DFT results

compound & case & functional & remark & result \\
\hline
amorphous indium zinc oxide with an atomic In:Zn ratio of 1:3 & O atom (bonded to 1 In and 3 Zn; 3.78 Å from the defect) at interstitial H (charge +1; as a hydroxyl; nearest metals Zn at 2.3 Å, In at 2.7 Å, Zn at 2.7 Å, Zn at 2.8 Å and In at 2.8 Å) & HSE06 on r2SCAN geometries & such values missed their lab check; a learned potential made the glass & ¹⁷O NMR quadrupolar coupling parameter C_Q -1.52 MHz \\
amorphous 1:3:2 indium-gallium-zinc oxide & O atom (bonded to 2 In and 1 Zn at 1.99 to 2.09 Å), undefected host, quenched structure no. 2 & r²SCAN & such values missed their lab check; a learned potential made the glass & ¹⁷O NMR quadrupolar coupling parameter C_Q 6.07 MHz; quadrupolar asymmetry 0.69 \\
amorphous indium zinc oxide with an atomic In:Zn ratio of 1:1 & O atom (bonded to 1 In and 3 Zn; 3.67 Å from the defect) at interstitial H (charge -1; as H on metal; nearest metals Zn at 1.7 Å, Zn at 1.8 Å, In at 2.2 Å, Zn at 3.3 Å and Zn at 3.3 Å) & HSE06 on r2SCAN geometries & such values missed their lab check; a learned potential made the glass; usually not the lowest form at this charge; includes a lasting rearrangement of the glass & ¹⁷O NMR quadrupolar coupling parameter C_Q -2.34 MHz \\
amorphous 2:3:1 indium-gallium-zinc oxide & O atom (bonded to 1 In, 1 Ga and 1 Zn; to 1 In, 1 Ga and 2 Zn without the defect; 2.38 Å from the defect) at interstitial H (charge -1; as H on metal; nearest metals Ga at 1.5 Å, Ga at 1.9 Å, Ga at 3.1 Å, Ga at 3.6 Å and In at 3.8 Å) & HSE06 on r2SCAN geometries & such values missed their lab check; a learned potential made the glass; usually not the lowest form at this charge; includes a lasting rearrangement of the glass & ¹⁷O NMR quadrupolar coupling parameter C_Q 6.22 MHz \\
InGaZnO$_4$ (amorphous, low density, 5.24 g/cm³) & O atom (bonded to 1 In, 1 Ga and 1 Zn at 1.84 to 2.12 Å), undefected host, quenched structure no. 1 & LAK on r2SCAN geometries & such values missed their lab check; a learned potential made the glass; the sign means little, as η is near 1 & ¹⁷O NMR quadrupolar coupling parameter C_Q -3.91 MHz \\
amorphous In$_2$O$_3$ (a-In$_2$O$_3$) & O atom (bonded to 4 In; 2.96 Å from the defect) at interstitial H (charge -1; as H on metal; nearest metals In at 1.8 Å, In at 1.9 Å, In at 3.2 Å, In at 3.3 Å and In at 3.4 Å) & LAK on r2SCAN geometries & such values missed their lab check; a learned potential made the glass; usually not the lowest form at this charge; includes a lasting rearrangement of the glass & ¹⁷O NMR quadrupolar coupling parameter C_Q 2.43 MHz \\
amorphous Ga$_2$O$_3$ (a-Ga$_2$O$_3$) & O atom (bonded to 3 Ga; 2.55 Å from the defect) at interstitial H (charge -1; as H on metal; nearest metals Ga at 1.6 Å, Ga at 1.7 Å, Ga at 2.5 Å, Ga at 2.6 Å and Ga at 3.2 Å) & HSE06 on r2SCAN geometries & such values missed their lab check; a learned potential made the glass; usually not the lowest form at this charge & ¹⁷O NMR quadrupolar coupling parameter C_Q 6.52 MHz \\
amorphous In-Ga-Zn oxide (In:Ga:Zn = 2:1:1) & O atom (bonded to 1 In and 2 Ga; 3.08 Å from the defect) at an O vacancy holding one H (charge +1; as H on metal; the missing O was bonded to 2 In and 1 Ga; nearest metals In at 2.1 Å, In at 2.1 Å, Ga at 2.8 Å, Zn at 3.7 Å and Ga at 3.9 Å) & r²SCAN & such values missed their lab check; a learned potential made the glass; includes a lasting rearrangement of the glass & ¹⁷O NMR quadrupolar coupling parameter C_Q 5.24 MHz; quadrupolar asymmetry 0.69 \\